Simulation summary

Q: What does HSE06 hybrid DFT give for Mg(i) in cubic ordered ZnSe0.25S0.75 [P-43m] (ordered alloy) (remark: the guest may have taken a host atom's site)?
A: The closest magnesium–sulfur distance, charge state 0 is 2.41 Å.